We ran r2SCAN on Zn at the Ge position (Zn_Ge) in ordered Hf0.5Ti0.5Ge0.25Si1.75 (C2, monoclinic) (substituted fraction x = 1/4) and found that its substitution energy is 0.75 eV.